With PBEsol ΔSCF on r2SCAN+rVV10 geometries, we obtain for a surface O atom (bonded to H and Si, and to Sn of the adsorbate; 3.3 Å below the adsorbate-free surface's top heavy atom) beside intact adsorbed SnCl4 on TMS-functionalized α-cristobalite SiO2(101) with 2.4 O-TMS and 2.4 OH per nm² (coverage 0.61 per nm²) (remark: its lab check passed, but had no case like this; one of several forms of this termination) an O 1s binding energy (referenced to the vacuum level of the adsorbate-free surface, calibrated to one measured line) of 538.31 eV and an O 1s binding energy shift relative to the substrate peak of 1.08 eV. Calculations on a surface O atom (bonded to 3 Hf, and to Zn of the adsorbate; 1.9 Å below the adsorbate-free surface's top heavy atom) beside the adsorbed product of the step O-H* + ZnEt2 → O-ZnEt* + C2H6 on hydroxylated monoclinic HfO2(-111), with 2.3 terminal OH, 2.3 bridging OH and 2.3 H2O per nm² (coverage 0.76 per nm²) with PBEsol ΔSCF on r2SCAN+rVV10 geometries (remark: its lab check passed, but had no case like this; the product may have lower forms) yield an O 1s binding energy (referenced to the vacuum level of the adsorbate-free surface, calibrated to one measured line) of 534.66 eV and an O 1s binding energy shift relative to the substrate peak of -0.22 eV.